Cu1 Mg2 Pt3 (space group Cmmm) by r2SCAN -> bare intraband plasma frequency ħω_p 6.43 eV, minimum unscreened plasma energy over polarizations 6.20 eV, position of the lowest plasmon resonance 16.84 eV, quasi-static Q_LSPR (−ε_1/ε_2) at 633 nm 0.32, solar absorptance of an opaque sample 34 %, visible light transmittance of a 10 nm film 27 %
Ta2Mn3Co (space group R-3m) by r2SCAN -> bare intraband plasma frequency ħω_p 3.34 eV, minimum unscreened plasma energy over polarizations 3.15 eV, position of the lowest plasmon resonance 20.38 eV, quasi-static Q_LSPR (−ε_1/ε_2) at 633 nm 0.00, solar absorptance of an opaque sample 40 %, visible light transmittance of a 10 nm film 16 %